Calculated properties

Within SCAN0, Be2GeSiP4 (space group I-4) is found to have a volume per atom of 17 A^3/atom.

Within PET-OMAD-S (machine-learned potential), Ta2Ru3IrAl2 (space group P4mm) is found to have a G_H of 94.14 GPa, a Young's modulus (Voigt–Reuss–Hill average) of 248.9 GPa, a C11 of 293.0 GPa, a C12 of 192.9 GPa, a C13 of 194.7 GPa and a C33 of 360.2 GPa.

Within PBEsol, Ni3Si4 (space group R-3m) is found to have a volume per atom of 13 A^3/atom.

Mg4PdAl (space group I422) was studied in r²SCAN+rVV10 (remark: doubtful: it includes the strain energy of another functional's geometry), where its E_form equals -0.3 eV atom⁻¹.

TiNb6Ga (space group Amm2) was studied in r²SCAN, where its a equals 3.382 angstrom, its lattice constant b equals 9.070 angstrom and its c lattice constant equals 9.152 angstrom.

Within mBEEF, CsRb2K2LiBi2 (space group R-3m) is found to have a direction-averaged hole mass m_h (harmonic mean) of 0.960 m₀ and an excess enthalpy over a mechanical mixture of R-3m Rb3K2LiBi2 and R-3m Cs3K2LiBi2 of -1.782 meV/atom.

A Sn dopant on a Nb site in TiNb2Mo (space group Fm-3m) (sublattice concentration 1/32) was studied in rMS-RPBEl (remark: doubtful: it includes the strain energy of another functional's geometry), where its substitution energy E_sub equals -0.8 eV.

BaGa (space group R-3m) was studied in r²SCAN, where its a equals 4.452 angstrom and its c lattice constant equals 27.57 angstrom.

Within PBEsol, CoSn8 (space group P-62m) (remark: without LO-TO splitting) is found to have a highest-frequency Γ mode without LO–TO splitting of 187 1/cm.

Cr2As (space group P4/nmm) was studied in PBEsol+SOC (remark: doubtful), where its net spin moment equals 0.2 μB/atom.

Within PBEsol, a (11-20)-oriented slab of WTi2VC4 (thickness ≈ 8 Å, Hf substituted for the outermost Ti) is found to have a D(E) averaged from about 0.2 eV below to about 0.2 eV above E_F of 0.372 states/eV per atom.

The (100) surface plane of Cs2VF4 (space group I4/mmm) (8.5 Å thin film) was studied in r²SCAN (remark: not the ground state), where its net spin moment equals 0.4 μB/atom.

The (110) surface plane of EuHg (space group Pm-3m) (5.4 Å thin film) was studied in HSE06, where its theoretical electronic band gap equals 0.0 eV.

LaO2 (space group Amm2) was studied in HSE06, where its theoretical electronic band gap equals 4.3 eV.

Within PBEsol, the (100) surface plane of In2AlAs2Sb (space group I-4m2) (4.3 Å thin film) is found to have a surface formation energy of 0.5 J/m2.

La2GaTe (space group Cmcm) was studied in r²SCAN, where its volume per atom equals 32 A^3/atom.